Simulation summary

tetragonal YV2Sn2 intermetallic (I4/mmm); GGA-PBEsol (remark: doubtful: the cell is unstable against strain in DFT); elastic constant C11: 95.85 GPa; elastic constant C12: 119.9 GPa; elastic constant C13: 82.10 GPa; elastic constant C33: 197.6 GPa; elastic constant C44: 52.60 GPa
tetragonal SrCaLi intermetallic (P4/nmm); PET-MAD-S 1.6 (machine-learned potential); elastic constant C11: 13.36 GPa; elastic constant C12: 18.31 GPa; elastic constant C13: 10.46 GPa; elastic constant C33: 25.20 GPa; elastic constant C44: 7.99 GPa
DyV2O6 (P-31m); CHGNet 0.3.0 (machine-learned potential); elastic constant C11: 151.2 GPa; elastic constant C12: 189.0 GPa; elastic constant C13: 101.5 GPa; elastic constant C33: 157.8 GPa; elastic constant C44: 33.57 GPa
tetragonal V2NiSi (vanadium nickel silicide) (P4/mmm); GGA-PBEsol (remark: doubtful: the cell is unstable against strain in DFT); elastic constant C11: 223.5 GPa; elastic constant C12: 247.4 GPa; elastic constant C13: 166.4 GPa; elastic constant C33: 356.5 GPa; elastic constant C44: 129.2 GPa